DFT results

formula & system & method & remark & result \\
\hline
the reaction W(C6H6)2(g) + 5 SiH2Cl2(g) → WSi2(s) + 3 SiCl2(g) + 6 C2H2(g) + 3 H2(g) + 4 HCl(g) & - & r2SCAN+rVV10//rev-vdW-DF2 & this method missed its lab check, putting depositions too far uphill & electronic energy of reaction 19.54 eV; reaction free energy at 200 °C with each gas at 1 bar 11.41 eV; reaction free energy at 300 °C with each gas at 1 bar 9.90 eV; reaction free energy at 400 °C with each gas at 1 bar 8.37 eV \\
free-standing HfO$_2$ slab (parent phase: polar orthorhombic Pca21, orientation: (011), cation layers: 8) & polar axis along c, under +1.5% biaxial strain, clean surfaces & r2SCAN+rVV10 & not checked against measurements; it may have no barrier to the lower form; only metastable & average bond distance in metal layer 7 counting from the positively polarised surface 2.120 Å; average bond distance in metal layer 8 counting from the positively polarised surface 2.080 Å \\